- C11b MoSi2(110) / 4 atomic planes of hcp Ru(0001) / C11b MoSi2(110) junction, layers bottom-up, 1:3:1 surface cells, max. strain 2.4%, close-packed directions parallel: r2SCAN + Landauer transport (remark: this method missed its lab check on sharp joins of pure metals; an idealized interface; sensitive to the cell, as the crystal has few channels) specific resistance 22.1 fΩ m², mean electron reflection probability 71.8 %, Landauer conductance per area 0.03252 ×10¹⁵ S/m²